Simulation summary

amorphous HfO2 on amorphous SiO2, Hf atom (bonded to 5 O at 1.95 to 2.42 Å and 1 F at 2.17 Å; bonded to the added F; 0.7 Å into the amorphous HfO2 from the interface) at an O vacancy with added F (charge +1; 1.2 Å into the amorphous HfO2 from the interface) in a stack / PBEsol ΔSCF on HSE06 geometries (remark: atoms' shifts narrowly missed their lab check; one small model of the interface; includes a wider rearrangement of the stack; the frozen core made Hf's shifts 21% too large in test molecules) / core-level Hf 4f binding-energy shift (relative to the mean line inside the amorphous HfO2 without the defect) 0.49 eV / initial-state part of the Hf 4f shift (relative to the mean line inside the amorphous HfO2 without the defect) 0.21 eV / final-state (screening) part of the Hf 4f shift (relative to the mean line inside the amorphous HfO2 without the defect) 0.28 eV